The reaction In(CO)2* + 3 F* → In vacancy + InF3(CO)2(g) at a top In atom (originally bonded to 6 F) on InF3(01-12) (1.17 nm² cell) was studied in HSE06-D3(BJ)//r2SCAN+rVV10 (remark: not checked against measurements; a state may be metastable), where its desorption energy of the etch product equals 3.07 eV.
Within ωB97M-V//r2SCAN+rVV10, the reaction Hf(PMe3)* + 4 F* → Hf vacancy + HfF4(PMe3)(g) at a top Hf atom (originally bonded to 5 F and 1 O) on a-HfO2 surface, F surface density 6.7 nm⁻² (1.19 nm² cell) (remark: not checked against measurements; a state may be metastable; one patch of a glass that a learned potential made; the surface is metastable, as it has a lower form) is found to have a desorption energy of the etch product of 4.93 eV.
Within HSE06-D3(BJ)//r2SCAN+rVV10, the reaction Ni(C2H5)* + Cl* → Ni vacancy + NiCl(C2H5)(g) at a top Ni atom (originally bonded to 5 Cl) on NiCl2(10-14) (1.44 nm² cell) (remark: not checked against measurements; another spin state is close in energy) is found to have a desorption energy of the etch product of 2.68 eV.
Within RPBE//r2SCAN+rVV10, the reaction Ag(SMe2)* + Cl* → Ag vacancy + AgCl(SMe2)(g) at a top Ag atom (originally bonded to 4 Cl) on AgCl(100) (1.81 nm² cell) (remark: not checked against measurements; the whole slab distorted, so it may not be the real surface) is found to have a desorption energy of the etch product of -0.09 eV.
Within rev-vdW-DF2//r2SCAN+rVV10, the reaction Zr(acac)4* + 4 H* (on O) → Zr vacancy holding 4 H + Zr(acac)4(g) at a top Zr atom (originally bonded to 6 O) on uncovered monoclinic ZrO2 (-111) (1.33 nm² cell) (remark: not checked against measurements; a state may be metastable; crowded by its periodic images) is found to have a desorption energy of the etch product of 3.19 eV.
The reaction Hf(NMe2)2* + 2 F* → Hf vacancy + HfF2(NMe2)2(g) at a top Hf atom (originally bonded to 6 F) on HfF4(100) (1.52 nm² cell) was studied in ωB97M-V//r2SCAN+rVV10 (remark: not checked against measurements; a state may be metastable), where its desorption energy of the etch product equals 4.32 eV.
The reaction Mg(NMe3)2* + 2 Cl* → Mg vacancy + MgCl2(NMe3)2(g) at a top Mg atom (originally bonded to 5 Cl) on MgCl2(10-14) (1.56 nm² cell) was studied in ωB97M-V//r2SCAN+rVV10 (remark: not checked against measurements; a state may be metastable), where its desorption energy of the etch product equals 2.22 eV.
The reaction Sn(SCH3)3* + F* → Sn vacancy + SnF(SCH3)3(g) at a top Sn atom (originally bonded to 6 F) on SnF4(001) (1.65 nm² cell) was studied in ωB97M-V//r2SCAN+rVV10 (remark: not checked against measurements; a state may be metastable), where its desorption energy of the etch product equals 3.54 eV.
Within RPBE//r2SCAN+rVV10, the reaction Ga(N2H4)2* + 3 F* → Ga vacancy + GaF3(N2H4)2(g) at a top Ga atom (originally bonded to 3 F and 2 O) on surface-fluorinated β-Ga2O3(010), 11.6 F nm⁻² (1.37 nm² cell) (remark: not checked against measurements; a state may be metastable; the surface is metastable, as it has a lower form) is found to have a desorption energy of the etch product of 1.73 eV.
The reaction Cu(NH3)* + 2 Cl* → Cu vacancy + CuCl2(NH3)(g) at a top Cu atom (originally bonded to 4 Cl) on CuCl2(001) (1.67 nm² cell) was studied in RPBE//r2SCAN+rVV10 (remark: not checked against measurements; a lower magnetic state may exist; its electronic state is in doubt), where its desorption energy of the etch product equals 0.28 eV.
Within rev-vdW-DF2//r2SCAN+rVV10, the reaction AlI* + 2 F* → Al vacancy + AlF2I(g) at a top Al atom (originally bonded to 3 O and 3 F) on fluorinated α-Al2O3(0001), with 15.3 F per nm² (1.37 nm² cell) (remark: not checked against measurements) is found to have a desorption energy of the etch product of 2.51 eV.
The reaction Al(C2H5)2* + F* → Al vacancy + AlF(C2H5)2(g) at a top Al atom (originally bonded to 4 F and 2 O) on amorphous-phase AlOF (in a rebuilt form of the surface, 1.39 nm² cell) was studied in r2SCAN+rVV10 (remark: not checked against measurements; a state may be metastable; one site of one small amorphous model), where its desorption energy of the etch product equals 4.34 eV.
Within HSE06-D3(BJ)//r2SCAN+rVV10, the reaction Zn(acac)2* → Zn vacancy + Zn(acac)2(g) at a top Zn atom (originally bonded to 5 F) on ZnF2(110) (1.65 nm² cell) (remark: not checked against measurements; a state may be metastable; crowded by its periodic images) is found to have a desorption energy of the etch product of 2.35 eV.
The reaction Zn(NMe3)2* + 2 F* → Zn vacancy + ZnF2(NMe3)2(g) at a top Zn atom (originally bonded to 4 F and 1 O) on fluorinated (10-10)-oriented wurtzite ZnO, fluorine areal density 11.9×10¹⁴ cm⁻² (1.34 nm² cell) was studied in ωB97M-V//r2SCAN+rVV10 (remark: not checked against measurements; a state may be metastable; the surface is metastable, as it has a lower form), where its desorption energy of the etch product equals 3.14 eV.
Within ωB97M-V//r2SCAN+rVV10, the reaction La(OCH3)3* → La vacancy + La(OCH3)3(g) at a top La atom (originally bonded to 9 F) on LaF3(0001) (1.33 nm² cell) (remark: not checked against measurements) is found to have a desorption energy of the etch product of 6.81 eV.
Within r2SCAN+rVV10, the reaction Hf(acac)* + 3 F* → HfF3(acac)(g) at the added Hf atom (originally bonded to 6 F) on HfF4(100) with a single HfF4 unit added (1.52 nm² cell) (remark: not checked against measurements) is found to have a desorption energy of the etch product of 2.85 eV.